{"compound": "elementary step CH3CH(CH3)OH(ads) → CH3CH(CH2)OH(ads) + H(ads) on Mo(110) at a toluene precoverage of 1.1 nm⁻²", "system": "A = 1.75 nm²", "method": "RPBE//rev-vdW-DF2", "remark": "any barrier to entering the layer is left out", "energy of the activated complex relative to the reactant in the gas phase [eV]": 0.96}